Computed values

crystal & symmetry & theory & remark & magnitude of the spin polarization at the Fermi level [%] \\
\hline
BaTi$_{4}$Cu$_{2}$ & P4/mmm & DFT-r2SCAN & - & 5 \\
Mn$_{3}$FeB$_{16}$ & P2/m & DFT-r2SCAN & the magnetic order is undecided & 19 \\
Fe2CuGe & P4/mmm & DFT-r2SCAN & the magnetic order is undecided & 3 \\